TASK run on silicon dangling bond backed by three silicon atoms near the interface between nitrided SiO₂ and (001) silicon, 1.4 angstroms inside the silicon from interface 1 (remark: one site in one model; shallow levels aren't counted) finished: q(E_F = E_VBM), Si = 0.00 e, stable charge state at the Si CBM = -1 e
HSE06 run on m-hafnium oxide, Sn(Hf) center, charge +1, spin 1/2, about C1 symmetry, nucleus: O with 3 Hf at 2.03 to 2.16 Å, 2.82 Å from the atom with the most spin finished: atomic p spin population ρ_p (PAW sphere) = 0.045 electrons
r²SCAN run on amorphous InGaZnO4 of low density (4.75 g/cm³), O atom (bonded to 2 Ga and 1 Zn; 3.78 Å from the defect) at an O vacancy (charge 0; the missing O was bonded to 1 In, 1 Ga and 1 Zn; nearest metals Ga at 1.5 Å, In at 1.9 Å, Zn at 2.2 Å, Ga at 3.3 Å and Ga at 3.4 Å) (remark: such values missed their lab check; a learned potential made the glass) finished: ¹⁷O QCC (C_Q) = 4.28 MHz, η_Q = 0.63
transition-state theory on r2SCAN+rVV10 run on single Co adatom on Cu(100) with Si in a quarter of its top layer (remark: not checked against measurements; the adatom is metastable, as it's lower once it enters or rearranges the surface; the added element's arrangement is assumed) finished: single-path hopping rate in the most favourable direction at 25 °C = 0.00051 s⁻¹, single-path hopping rate in the most favourable direction at 100 °C = 0.83 s⁻¹, single-path hopping rate in the most favourable direction at 250 °C = 3800 s⁻¹, single-path hopping rate in the most favourable direction at 400 °C = 410000 s⁻¹
r²SCAN run on rock-salt magnesium oxide, B(Mg)-v(O), charge +3, Cs symmetry, local vibrational mode: the highest of 4, mainly a stretch of O-B (remark: its lab check passed, but had no case like this) finished: Δω_harm (¹¹B→¹⁰B at defect B) = 42.9 cm⁻¹, ¹⁶O → ¹⁸O isotope shift of the harmonic frequency for an O atom 1.40 Å from the defect B atom = -9.6 cm⁻¹
RPBE//rev-vdW-DF2 run on elementary step SiH₃SiH₂SiH₂* → SiH₂SiH₂* + SiH₃* over the Si termination of hexagonal MoSi₂(101̄1) (remark: a bond is so stretched that an adsorbate may be little more than its pieces; only an estimate, as no saddle converged; further bonds break past the saddle) finished: activation barrier relative to the adsorbed reactant = 0.92 eV
detailed balance with unit sticking on optB88-vdW//rev-vdW-DF2 run on AlH(CH₃)Br on Al-terminated γ-TiAl(110) (remark: the same calculation in rev-vdW-DF2 missed its lab check on binding energies; some starts fell apart, so it may be short-lived) finished: log10 of the desorption rate constant in s⁻¹ at 200 °C = -0.9, log10 of the desorption rate constant in s⁻¹ at 300 °C = 2.3, log10 of the desorption rate constant in s⁻¹ at 400 °C = 4.5
ωB97X-D3(BJ) run on activated complex of the insertion SiHCl₃(g) + SiF₂(g) → SiHCl₂SiClF₂(g), on the singlet potential energy surface finished: imaginary frequency ν‡ (absolute value) = 207 cm⁻¹, Hirshfeld charge of the first reactant fragment = -0.01 e
ωB97M-V//ωB97X-D3(BJ) run on the gas-phase dissociation SeHF⁻ → SeF + H⁻ (remark: not checked against measurements) finished: 0 K dissociation energy = 3.37 eV
r2SCAN+rVV10//rev-vdW-DF2 run on CCCC* → CCC* + C* on Al/Co-terminated CoAl(110) (remark: the same calculation in rev-vdW-DF2 missed its lab check; the slab's lower magnetic state isn't used) finished: activation barrier relative to the adsorbed reactant = 1.57 eV
HSE06 ΔSCF run on ZrO₂ on Al₂O₃ (both amorphous), Zr atom (bonded to 6 O at 2.00 to 2.73 Å; 2.0 Å from the defect's centre; 0.5 Å into the amorphous ZrO2 from the interface) at an O vacancy (charge 0; 0.6 Å into the amorphous ZrO2 from the interface) in a stack (remark: atoms' shifts narrowly missed their lab check; one small model of the interface) finished: Zr 3d core-level shift (CLS) referenced to the same atom in the defect-free cell = -1.05 eV
r²SCAN run on Sc-substituted m-phase Hf₀.₅Zr₀.₅O₂ (P21/c) with a Sc cation fraction of 12.5% and a compensating O-vacancy fraction of 3.12%, in-plane lattice fixed to the polar phase's (111) plane at +2% biaxial strain, most stable orientation of this phase, one Hf₁₄Zr₁₄Sc₄O₆₂ special quasirandom structure (remark: not checked against measurements) finished: mean static dielectric constant at fixed strain = 19.6, out-of-plane static permittivity at fixed strain, long axis about 55° and twofold axis about 55° from the film normal, with the normal inside the obtuse monoclinic angle = 20.6, average high-frequency dielectric constant ε_∞ = 4.74, smallest principal component of the clamped static dielectric tensor = 16.8, intermediate principal low-frequency dielectric constant at constant strain, ionic plus electronic = 20.8, maximum principal value of the clamped static dielectric tensor (constant strain) = 21.1
r2SCAN+rVV10 run on wurtzite-structure GaN with 8.33% of its cation sites occupied by Y, (0001) thin film under +2% biaxial strain, one quasirandom Ga₄₄Y₄N₄₈ supercell (remark: not checked against measurements) finished: square of the thickness-mode electromechanical coupling factor k_t = 5.8 %
r2SCAN-D4//ωB97X-D3(BJ) run on gaseous AlMe2(NiPr2), name: (diisopropylamido)dimethylaluminium (remark: not checked against measurements; the ion is at best metastable) finished: AEA = -0.05 eV, vertical detachment energy of the anion = 0.59 eV
r2SCAN-D4//ωB97X-D3(BJ) run on gas-phase dissociative electron attachment e⁻ + MoCp(allyl)(CO)2 → Mo(allyl)(CO)2⁻ + Cp (remark: not checked against measurements) finished: thermochemical onset at 0 K = 2.74 eV
r2SCAN with HSE06 band edges run on ZrO2 (Pca21), Se on O's site, on the 4a site with 3 Zr + 1 O neighbours at a mean 2.23 Å (remark: a further charge may be stable) finished: highest thermodynamically stable charge state = 4 e, lowest thermodynamically stable charge state = 0.00 e
ωB97M-V/SMD//B3LYP-D4 run on aqueous SiH2(OH)-SiH3, before any attack on the bond shown by the dash finished: Si-Si Wiberg bond order (bond to the leaving group) = 0.99, intrinsic atomic orbital partial charge on the central silicon atom = 0.87 e, charge of the departing Si atom in the intrinsic atomic orbital basis = 0.37 e, highest occupied MO energy = -10.130 eV, LUMO energy level (E_LUMO, potentially a diffuse state) = 0.879 eV
DD-r2SCAN run on zinc-blende AlAs (F-43m), C on As's site next to a vacancy of As, in its lowest form at each charge (remark: not checked against measurements) finished: relaxation volume in charge state +2 with the Fermi level at the valence band maximum = -12.5 Å3, defect relaxation volume in charge state +2 at E_F = E_CBM = -18.3 Å3, minimum dE_f/dε over defect orientations for biaxial tensile strain in the (001) plane, q = +2, E_F at the VBM = 24 meV/%, maximum dE_f/dε over defect orientations for biaxial tensile strain in the (001) plane, q = +2, E_F at the VBM = 84 meV/%, strain derivative of the defect formation energy for uniaxial stress along [110] (tensile strain positive), charge state +2, E_F at the VBM, minimum over defect orientations = -11 meV/%, max. dE_f/dε over orientations (uniaxial stress ∥ [110], tensile ε > 0, q = +2, E_F = E_VBM) = 43 meV/%
r2SCAN+rVV10 run on clean (110)-oriented NiAl surface, reaction Hf(NMe2)4 → Hf(NMe2)3* + NMe2* (Hf(NMe2)4 = tetrakis(dimethylamido)hafnium) at a full inhibitor layer of aniline (bound by aniline → C6H6N* + ½ H2; 4.3 per nm²), less one molecule per cell,, surface cell area 0.92 nm² (remark: not checked against measurements; a structure isn't fully relaxed; a surface atom is drawn up, over an unknown barrier; crowded by its periodic images; from a constrained structure, not a true saddle) finished: activation barrier relative to the adsorbed state = 2.70 eV
ωB97X-D3(BJ) run on gas-phase transition state leading from Rh(CH₂CHCH₂)(CO)₂ and NH₃ to the oxidative-addition product RhH(CH₂CHCH₂)(NH₂)(CO)₂, on the singlet potential energy surface finished: imaginary frequency ν‡ (absolute value) = 1038 cm⁻¹, Hirshfeld charge of the first reactant fragment = 0.16 e
ωB97M-V without VV10//ωB97X-D3(BJ) run on gaseous Mg(thd), name: (2,2,6,6-tetramethyl-3,5-heptanedionato)magnesium finished: molecular dipole moment = 2.43 D
ωB97M-V//ωB97X-D3(BJ) run on AsBr⁻ + H dissociation channel of electron attachment to an isolated AsHBr molecule (remark: not checked against measurements) finished: thermochemical onset at 0 K = 1.35 eV
r2SCAN+rVV10 run on adsorbed Bi atom on suspended single-layer penta-PdSe₂ (remark: not checked against measurements) finished: E^f[X^0] with μ_Bi fixed at bulk elemental Bi = 0.90 eV
r²SCAN run on Ni at the coincidence interface of Rh(111) with Ti-terminated TiN(111), most stable site, one solute atom per 1.00 nm², matched at 16:13 surface cells, rotated by 13.9°, TiN strained by -0.4% and -0.4% (remark: an idealized interface, with no sites tried inside the TiN) finished: smallest Ni-Ti spacing around the Ni solute = 2.35 Å, smallest Ni-Rh spacing around the Ni solute = 2.55 Å, Bader charge of the Ni solute = -0.10 e, μ_Hirshfeld(Ni solute) = 0.00 μB, Voronoi cell volume of the Ni solute = 13.3 Å3